Compound, Symmetry, Case, Theory, Remark, E_surf [J/m²]
MgYPt2Si2(11-20), P-3m1, 10.5 Å film, r2SCAN+SOC, -, 1.53
NaP(001), P212121, 5.0 Å film, MACE-MPA-0 (machine-learned potential), -, 0.36
Ru5Rh(10-10), R32, 5.4 Å film, PET-OMat-S (machine-learned potential), -, 3.17
TiTaWAl(110), F-43m, 9.0 Å film, r2SCAN meta-GGA, -, 2.39
ScGe2(100), Cmcm, 3.9 Å film, PET-OMat-S (machine-learned potential), -, 1.18
MgSc2Zn, P4mm, "(110) surface, 4.4 Å film", r2SCAN-L, doubtful: it includes the strain energy of another functional's geometry, 1.05
BaSc2As2, I4/mmm, "(101) surface, 12.5 Å film", SCAN+rVV10, doubtful: it includes the strain energy of another functional's geometry, 1.00
MoPd2, R-3m, "(0001) surface, 20.2 Å film", MEAM (force field), -, 1.11
Sr3Al2Sn4(010), C2/m, 4.5 Å film, DFT (PBEsol), -, 0.76
NiGeO3(0001), R-3, 13.6 Å film, vdW-DF-cx, doubtful: it includes the strain energy of another functional's geometry, 1.19
RbHgBr3(001), C2/m, 20.4 Å film, PET-OMat-S (machine-learned potential), -, 0.04
CoNiAs(110), F-43m, 3.8 Å film, r2SCAN+rVV10, -, 1.72
Hg5S2Se2Te(100), I-4m2, 4.3 Å film, DFT (PBEsol), -, 0.16
Cd3ZnS3Te(11-20), R3m, 8.3 Å film, PET-MAD-S 1.6 (machine-learned potential), -, 0.62
In2Ga2AlSb5(100), I-4m2, 6.7 Å film, r2SCAN meta-GGA, -, 0.54
Ti3MoNi2(110), P4/mmm, 8.7 Å film, SG4, doubtful: it includes the strain energy of another functional's geometry, 2.27